Calculated properties

crystal	symmetry	theory	result
orthorhombic scandium tantalate	Cmmm	AM05	directional harmonic mean hole mass ⟨1/mh*⟩⁻¹ 2.023 mₑ
orthorhombic Au2CaGeSi	Fmm2	GGA-PBEsol	electronic density of states near the Fermi level (within about 0.4 eV) 0.300 states/eV per atom; energy of mixing ΔE_mix (reference states: CaAu2Ge2 and CaAu2Si2, both in space group I4/mmm) -0.047 meV/atom